Computed values

Calculations on TaSi₂ (P6₂22, #180) (ideal stoichiometry) with RPBE + transition-state theory with r2SCAN vibrations (remark: the same calculation in r2SCAN missed its lab check on diffusion in compounds; a lower path may exist) yield an E_a(Ta, ∥ c, 300 °C) for net transport, non-tracer of 5.13 eV, a base-10 logarithm of the net-transport diffusion coefficient of tantalum along [001], as distinct from its tracer value, in cm²/s at 100 °C of -69.9, a base-10 logarithm of the net-transport diffusion coefficient of tantalum along [001], as distinct from its tracer value, in cm²/s at 300 °C of -45.7 and a base-10 logarithm of the net-transport diffusion coefficient of tantalum along [001], as distinct from its tracer value, in cm²/s at 400 °C of -39.0.
Calculations on Ta₂Si (I4/mcm, #140) (0.2 at.% Ta-rich) with PBEsol + transition-state theory with r2SCAN vibrations (remark: the same calculation in r2SCAN missed its lab check on diffusion in compounds; a lower path may exist) yield an E_a(Ta, ∥ c, 300 °C) for net transport, non-tracer of 2.32 eV, a base-10 logarithm of the net-transport diffusion coefficient of tantalum along [001], as distinct from its tracer value, in cm²/s at 100 °C of -35.1, a base-10 logarithm of the net-transport diffusion coefficient of tantalum along [001], as distinct from its tracer value, in cm²/s at 300 °C of -24.1 and a base-10 logarithm of the net-transport diffusion coefficient of tantalum along [001], as distinct from its tracer value, in cm²/s at 400 °C of -21.1.